Crystal, Symmetry, Theory, Theoretical excess of the optical onset over the energy gap [eV], Direct absorption edge (α = 10 μm⁻¹) [eV], Direct optical absorption coefficient α at λ = 589 nm [per μm], "Ideal solar cell efficiency η (thickness L = 0.5 μm, direct absorption) [%]"
monoclinic Cl6 Pu1 Rb1 Ti1, C2/c, r2SCAN+U+rVV10 shifted to the HSE06 gap, 0.00, 1.70, 1.3, 15.3